DFT results

Calculations on NaGeTaO5 (space group C2/c) with G₀W₀@r²SCAN (with r²SCAN's spin-orbit coupling added) yield a theoretical direct QP gap (G₀W₀+SOC) of 5.91 eV and a theoretical offset of the smallest direct gap above the band gap in G0W0 with SOC of 0.03 eV. With DFT (PBEsol), we obtain for cubic Pd₂MgY (space group Fm-3m, #225) a ΔEf of -0.78 eV atom⁻¹. Calculations on orthorhombic VK₃Te₂S₂ (space group Fmm2, #42) with r²SCAN+rVV10 yield a net magnetic moment μ of 0.00 μB per atom. With r²SCAN+rVV10, we obtain for TlSe-type In₀.₅Ga₀.₅Se a theoretical Eg of 0.00 eV. With DFT (r2SCAN), we obtain for Th2RhAu (space group P21/m) (wavelength: 633, thickness: 10) a CIE 1976 colour parameter b* of 5, a C* of 5, a total solar absorptance of a smooth, flat surface of 39 %, a daylight transmittance at a film thickness of 10 nm of 29 %, a width of the hyperbolic energy window of 0.00 eV and an absolute reflectance anisotropy between polarizations at 633 nm of 9 points. With DFT (r2SCAN), we obtain for tetragonal InAgTm₂ (space group P4/mmm, #123) a crystallographic density Dx of 9.73 g/cm³, a formation energy ΔEcp relative to the most competing phases of 5 meV atom⁻¹ and an electronic density of states at the Fermi level N(EF) of 0.55 per eV per atom. Calculations on rhombohedral ordered Cd₀.₇₅Zn₀.₂₅GeO₃ (space group R-3, #148) with DFT (r2SCAN) yield an average volume per atom of 11.0 Å³ per atom. With DFT (r2SCAN), we obtain for KBaNbO4 (space group Cmc21) an ion-clamped dielectric constant (r²SCAN) of 4.07.